[PBE+U] tetragonal BaPbZr₂O₆ (No. 123) (remark: doubtful): effective mass of electrons = 0.92 m_0
[PBEsol] orthorhombic KNaTaNbO₆ (No. 47), biaxial ε∥ = -2.4%, (100) plane: effective mass of electrons = 0.38 m_0
[PBE] trigonal MgCd₃Zn₂S₆ (No. 156), biaxial ε∥ = -2%, (0001) plane: effective mass of electrons = 0.16 m_0
[PBE] cubic lead hafnate (No. 221): effective mass of electrons = 0.28 m_0
[r²SCAN+rVV10] Sc2InAlGaN5 (Cm): effective mass of electrons = 0.57 m_0
[PBE] W2MoS5Se (Cm), +2% uniaxial strain along [010] (remark: doubtful): effective mass of electrons = 0.63 m_0
[PBEsol] trigonal MgZn₅O₆ (No. 156), +2% biaxial strain in (0001), no Poisson relaxation: effective mass of electrons = 0.17 m_0
[PBE] monoclinic InGaAlN₃ (No. 8): effective mass of electrons = 0.16 m_0
[GFN1-xTB (tight binding)] GeSi2N4 (P21/m), -1.5% biaxial strain in the (001) plane: effective mass of electrons = 0.90 m_0
[PBE] orthorhombic Cs₂Pt₃S₂Se₂ (No. 42), biaxial ε∥ = -1%, (001) plane (remark: doubtful): effective mass of electrons = 1.05 m_0
[PBE] tetragonal BaSrTi₂O₆ (BST50) (No. 123): effective mass of electrons = 0.58 m_0
[LDA] rhombohedral Sc₂GaAlN₄ (No. 160), pressurized to 6 GPa: effective mass of electrons = 0.35 m_0
[LAK] tetragonal Ba₄PbSn₅O₁₅ (No. 123), +6.75% shear, axes [100] and [001]: effective mass of electrons = 0.24 m_0
[revPBE+D3] tetragonal RbKBrI (No. 123), +3.6% biaxial strain in (001), no Poisson relaxation: effective mass of electrons = 0.41 m_0
[PBE] K3Cl2I (P-6m2), at 6 GPa: effective mass of electrons = 0.44 m_0
[r2SCAN] cubic Sr₂HfZrO₆ (No. 225), pressurized to 3 GPa: effective mass of electrons = 0.50 m_0